{"compound": "cubic elemental iron (Fe)", "space_group": "Fm3̄m, #225", "method": "PET-OMat-S (machine-learned potential)", "B_0 [GPa]": 108, "experiment": "Fe (Im-3m): bulk modulus = 168.3 GPa (isothermal)"}
{"compound": "fcc elemental rhodium", "method": "MACE-MPA-0 (machine-learned potential)", "B_0 [GPa]": 298, "experiment": "bulk modulus = 276 GPa (fcc)"}
{"compound": "TaNbC2", "space_group": "Cm", "method": "PET-OMat-S (machine-learned potential)", "B_0 [GPa]": 299}
{"compound": "trigonal C₈Si₇Sn", "space_group": "P3m1, #156", "method": "GFN1-xTB (tight binding)", "B_0 [GPa]": 201}
{"compound": "orthorhombic SSe₃Sn₄", "space_group": "Pmmm, #47", "method": "MACE-MPA-0 (machine-learned potential)", "B_0 [GPa]": 50}
{"compound": "orthorhombic Al₆As₆GaN", "space_group": "Imm2, #44", "method": "PET-OMAD-S+D3(BJ) (machine-learned potential)", "B_0 [GPa]": 82}
{"compound": "cubic Pd₃Y", "space_group": "Pm3̄m, #221", "system": "on the lattice of YAl3", "method": "DFT (r2SCAN)", "B_0 [GPa]": 80}
{"compound": "monoclinic GeO₈Si₃", "space_group": "P2/m, #10", "system": "on the lattice of ZrSi3O8", "method": "PET-MAD-S 1.6+D3(BJ) (machine-learned potential)", "B_0 [GPa]": 176}
{"compound": "SnGe2Si2", "space_group": "Cm", "method": "MACE-MPA-0 (machine-learned potential)", "B_0 [GPa]": 68}
{"compound": "orthorhombic Ca₃F₈Zn", "space_group": "Cmmm, #65", "method": "SevenNet-l3i5 (machine-learned potential)", "B_0 [GPa]": 71}
{"compound": "tetragonal CdMg₂O₄Zn", "space_group": "P4/mmm, #123", "method": "SevenNet-l3i5 (machine-learned potential)", "B_0 [GPa]": 158}
{"compound": "trigonal Hg₄S₃Se", "space_group": "P3m1, #156", "system": "on the lattice of Cd4S3Se", "method": "DFT (r2SCAN)", "B_0 [GPa]": 63}